{"formula": "fluorinated ZnO(10-10) in the wurtzite structure, 11.9×10¹⁴ F/cm²", "case": "ligand transfer F* + TaCl5 → Cl* + TaFCl4, which hands Cl to a top Zn atom (originally bonded to 4 F and 1 O), 1.34 nm² cell", "xc": "ωB97M-V//r²SCAN+rVV10", "remark": "not checked against measurements; the surface is metastable, as it has a lower form", "energy of the deepest minimum found relative to the separated reactants [eV]": -2.62, "ΔEr from the lowest-energy bound state found to the separated products [eV]": 1.78}
{"formula": "hydroxylated hexagonal La2O3(0001), with 10.0 OH per nm²", "case": "surface O atom (bonded to 2 La, and to Hf of the adsorbate; accepting an H bond from O; 0.1 Å above the adsorbate-free surface's top heavy atom) beside the adsorbed product of the step O-H* + O-Hf(C5H5)(NMe2)2* → (O)2Hf(C5H5)(NMe2)* + HNMe2 (earlier: HfCp(NMe2)3 binds at O-H and loses NMe2 as HNMe2), coverage 0.83 per nm²", "xc": "r²SCAN+rVV10", "remark": "one of several forms of this termination; the surface is metastable, as it has a lower form; the product may have lower forms", "length of the shortest oxygen–lanthanum bond [Å]": 2.57, "O-La bond length (max) [Å]": 2.58, "O–Hf(ads) bond length [Å]": 1.90, "H···A contact length of the accepted hydrogen bond (D = O) [Å]": 2.18}
{"formula": "monoclinic ZrO2", "sg": "P21/c, no. 14", "case": "selenium on the oxygen site (SeO), on the O site with 4 Zr neighbours at a mean 2.21 Å, net spin 0 μB at charge +4 and 1 μB at charge +3, in a metastable form at charge +3", "xc": "r2SCAN", "remark": "it has rearranged away from the named sites; one charge is never the lowest (negative U); the carrier changes its orbital on the way; such barriers missed their lab check, and real ones can be far lower", "Marcus barrier for electron capture in charge state +4 [eV]": 0.02}
{"formula": "single Al adatom at an A step (with a square microfacet) of Ti(0001)", "xc": "transition-state theory on r²SCAN+rVV10 with PBEsol's prefactor", "remark": "this method missed its lab check on barriers", "jump rate per path over the step edge to the lower terrace at 25 °C [s⁻¹]": 1.6e-06, "jump rate per path over the step edge to the lower terrace at 100 °C [s⁻¹]": 0.0089, "jump rate per path over the step edge to the lower terrace at 250 °C [s⁻¹]": 170, "jump rate per path over the step edge to the lower terrace at 400 °C [s⁻¹]": 39000}
{"formula": "reaction Sc(Me-amd)3* + H* → Sc(Me-amd)2* + HMe-amd* on Sc/Si-terminated ScSi(010) (axes c < a < b)", "case": "HMe-amd: N,N'-dimethylacetamidine, Me-amd: N,N'-dimethylacetamidinate", "xc": "optB88-vdW//rev-vdW-DF2", "remark": "this method puts whole depositions too far uphill", "reaction energy for separately adsorbed reactants and products [eV]": 0.56}
{"formula": "Ru_Ni substitution at the CSL Σ5 (310)[001] symmetric tilt boundary in CaF2-structured NiSi2", "case": "substituting for Ni 3.5 Å from the boundary plane, one solute atom per 0.92 nm²", "xc": "r2SCAN", "remark": "not checked against measurements", "segregation energy E_seg (zero: solute substituting in bulk NiSi2, negative: bound) [eV]": 0.31}
{"formula": "Pd2Si", "sg": "P-62m, no. 189", "case": "freestanding nanowire (growth direction [0001], diameter 1.24 nm), 30 atoms per repeat, as Pd20Si10", "xc": "RPBE on rescaled r²SCAN geometries", "remark": "not checked against measurements", "excess energy with respect to bulk at 0 K [eV/atom]": 0.398, "excess energy per unit nominal surface area at 0 K [J/m2]": 1.36}
{"formula": "gaseous GeOCl2", "case": "name: dichlorooxogermanium", "xc": "G0W0@ωB97X-D3(BJ)//ωB97X-D3(BJ)", "BE of occupied level 7 (levels counted from the highest, degeneracies grouped) [eV]": 14.1, "BE of occupied level 8 (levels counted from the highest, degeneracies grouped) [eV]": 15.1, "BE of occupied level 9 (levels counted from the highest, degeneracies grouped) [eV]": 18.1}
{"formula": "tungsten (110) (clean starting surface, added fluorine coverage 4.7 nm⁻²)", "case": "recoil ejection of WF from the surface, kick along the outward normal to the group WF as a whole with ligands that it shared with its neighbours, which has 10 W-W, 1 W-F and 1 F-W bonds to the surface and whose W lies 1.52 Å below the highest atom, 0.85 nm² cell at 0 K, one trajectory after a recoil of 11.75 eV", "xc": "r²SCAN molecular dynamics", "normal translational energy of WF at t = 175.04 fs [eV]": 1.01, "normal translational energy of WF at t = 233.88 fs [eV]": 0.52}
{"formula": "reaction Ru(C6H6)(chd)* → Ru(cyclo[CCHCHCHCHCH])(chd)* + H* on Ru(10-15) precovered with 1.2 chd per nm²", "case": "1.69 nm² cell, chd: 1,3-cyclohexadiene", "xc": "harmonic transition-state theory on optB88-vdW//rev-vdW-DF2", "remark": "the same calculation in rev-vdW-DF2 missed its lab check on clean surfaces' barriers; may be too fast, as any rise to the separated fragments isn't counted", "log10 of the reactive sticking coefficient at 300 °C, neglecting site blocking by the layer": 0.0}
{"formula": "β-Ga2O3, clean (010) surface", "case": "ordered monolayer of the thiol C4H10S (R-SH → RS* + H*, R = butyl, H* on a surface anion), 2.91 molecules per nm², 2 per cell", "xc": "rev-vdW-DF2", "N_gauche in the tails [per cell]": 0, "average number of molecule–surface bonds [per molecule]": 1.5, "average S–Ga bond length (molecule–surface) [Å]": 2.33}
{"formula": "hexagonal MoTe2", "case": "zinc on the molybdenum site (ZnMo)", "xc": "r²SCAN+rVV10", "Q_Bader(Zn), q = +2 [e]": 0.46, "Q_Bader(Zn), q = -2 [e]": 0.43}
{"formula": "In-Ga-Zn oxide (amorphous, 2:1:1 metal atomic ratio)", "case": "O atom (bonded to 2 In, 1 Ga and 1 Zn; 3.24 Å from the defect) at an O vacancy holding one H (charge +1; as H on metal; the missing O was bonded to 1 In, 2 Ga and 1 Zn; nearest metals Ga at 1.8 Å, Zn at 1.8 Å, In at 2.2 Å, Ga at 2.9 Å and In at 3.7 Å)", "xc": "LAK on r²SCAN geometries", "remark": "such values missed their lab check; a learned potential made the glass", "electric quadrupole coupling constant C_Q of the O-17 nucleus [MHz]": 1.76}
{"formula": "In-Ga-Zn oxide (amorphous, 3:1:2 metal atomic ratio)", "case": "Zn atom (bonded to 4 O; 3.32 Å from the defect) at an O vacancy with one H 2.1 Å away (charge -1; as H on metal; the missing O was bonded to 3 In; the metals nearest to the vacant site are In at 1.8 Å, In at 2.1 Å, In at 2.5 Å, In at 3.7 Å and In at 3.7 Å)", "xc": "LAK on r²SCAN geometries", "remark": "such values missed their lab check; a learned potential made the glass; the structure isn't a minimum in HSE06; it may ionize in a larger cell; metals trap two of the electrons, and in HSE06 such forms are almost never as stable as charge +1", "⁶⁷Zn quadrupole coupling C_Q (eQV_zz/h) [MHz]": 25.2}
{"formula": "surface reaction O3* → O2* + O* over Ir(111) at a Me-amd coverage of 2.5 per nm²", "case": "1.61 nm² cell, Me-amd: N,N'-dimethylacetamidinate", "xc": "harmonic transition-state theory on rev-vdW-DF2", "remark": "this method missed its lab check on clean surfaces' barriers; an adsorbed state may be short-lived; no saddle was found on the path; may be too fast, as any rise to the separated fragments isn't counted", "log10 of the reverse rate constant in s⁻¹ at 300 °C, per site at unit coverages": -5.3}
{"formula": "Ti2AlC", "sg": "P63/mmc, no. 194", "case": "vacancy-mediated migration of tin, on Al's site, paired with a vacancy of Al", "xc": "r2SCAN", "remark": "not checked against measurements; activation energies built on it missed their lab check", "barrier to migration parallel to the (001) plane [eV]": 0.89, "highest saddle-point energy for solute jumps, relative to the most stable solute–vacancy pair [eV]": 0.79}
{"formula": "normal C-O bond in the near-interface region of the SiO2/4H-SiC(1-100) stack", "case": "0.4 Å into the amorphous SiO2 from interface 1, total charge 0, reaction: C-O + H2O → C-OH + H-O", "xc": "HSE06", "remark": "one path at one site in one model; may include a change elsewhere in the stack; the reactants have a lower arrangement; not checked against measurements", "EIS relative to neutral site + H2O(g) [eV]": 0.67}
{"formula": "polar orthorhombic (Pca21) HfO2 with In on 6.25% of the cation sites and compensating vacancies on 1.56% of the O sites", "case": "(111) film at -2% biaxial strain, one quasi-random Hf30In2O63 cell, uniform polarization reversal with the polar and spacer layers swapping roles", "xc": "LDA", "remark": "the same calculation in r2SCAN+rVV10 missed its lab check; real films switch at far lower fields", "theoretical intrinsic coercivity from the steepest slope of the polarization-reversal path, forward [MV/cm]": 11.6, "intrinsic coercive field from the maximum slope of the switching path, backward [MV/cm]": 9.4}
{"formula": "AlP", "sg": "F-43m", "case": "in tension along [100], other stresses relaxed", "xc": "r2SCAN", "separation of the aluminum–phosphorus neighbours most extended by the load at 12.5% applied tensile strain [Å]": 2.423, "separation of the aluminum–phosphorus neighbours most extended by the load at 15% applied tensile strain [Å]": 2.439, "separation of the aluminum–phosphorus neighbours most extended by the load at 17.5% applied tensile strain [Å]": 2.455, "separation of the aluminum–phosphorus neighbours most extended by the load at 20% applied tensile strain [Å]": 2.474, "separation of the aluminum–phosphorus neighbours most extended by the load at 22.5% applied tensile strain [Å]": 2.493, "separation of the aluminum–phosphorus neighbours most extended by the load at 25% applied tensile strain [Å]": 2.514}
{"formula": "vacant Si site near the boundary between Al2O3 and a Si(001) substrate", "case": "0.4 Å into the Si from interface 2, the lower (001) face of Si against Al2O3, at a site bonded to 2 O + 2 Si, Fermi level at the VBM of Si, against Si", "xc": "r2SCAN", "remark": "one site in one model; includes a wider rearrangement of the stack; not checked against measurements", "defect formation energy in charge state -2 [eV]": 3.88}
{"formula": "4H-SiC(11-20) surface covered with H atoms", "case": "neutral O atom on C's site, 1.07 nm² cell", "xc": "r²SCAN+rVV10", "remark": "includes a rearrangement of the surface; its k-points omit Γ, so the gap may be too wide; the dopant has lost some of that site's bonds", "highest occupied level of the slab (with O in the fifth atomic layer, relative to vacuum) [eV]": -4.31, "lowest unoccupied level of the slab (with O in the fifth atomic layer, relative to vacuum) [eV]": -2.03}
{"formula": "bixbyite In2O3", "case": "osmium on the indium site (OsIn), charge +1, spin 1, on the In site with 6 O at a mean 2.18 Å, about Ci symmetry, nucleus: In with 6 O at 2.12 to 2.29 Å, 3.35 Å from the atom with the most spin, mean of 2 alike", "xc": "DD-PBE0 on HSE06 geometries", "remark": "the isotropic part lacks core polarization", "isotropic hyperfine coupling constant a_iso for ¹¹⁵In [MHz]": 112, "b(¹¹⁵In) (A∥ = a + 2b) [MHz]": 3.34}
{"formula": "adsorbed cyclo-CH2CH2CH2CH2CH2CH2 on the (111) surface of platinum", "xc": "detailed balance with unit sticking on rev-vdW-DF2", "remark": "this method missed its lab check on binding energies", "log10 of the thermal desorption rate constant k_des in s⁻¹ at 200 °C": 7.3, "log10 of the thermal desorption rate constant k_des in s⁻¹ at 300 °C": 8.7, "log10 of the thermal desorption rate constant k_des in s⁻¹ at 400 °C": 9.7}
{"formula": "In-Ga-Zn oxide (amorphous, 1:3:2 metal atomic ratio)", "case": "O atom (bonded to 3 Ga; to 2 Ga without the defect; 2.83 Å from the defect) at an O vacancy with one H 3.6 Å away (charge -1; as H on metal; the missing O was bonded to 1 Ga and 3 Zn; the metals nearest to the vacant site are Zn at 1.2 Å, Ga at 1.6 Å, Zn at 2.4 Å, Ga at 3.0 Å and Ga at 3.5 Å)", "xc": "r2SCAN", "remark": "not checked against measurements; a learned potential made the glass; metals trap two of the electrons, and in HSE06 such forms are almost never as stable as charge +1; without the cell's charged background, about 0.2 eV higher per unit of positive charge; with the core hole its sign may differ", "ΔEB(O 1s, initial state) with respect to the pristine-film O average [eV]": -0.47, "initial-state O 1s core-level shift (CLS) from the same atom's binding energy in the pristine structure [eV]": 0.25}